Computed values

compound & space group & system & theory & WF [eV] \\
\hline
TiVMoCo & F-43m & (110) surface, 10.5 Å film & HSE06 & 4.6 \\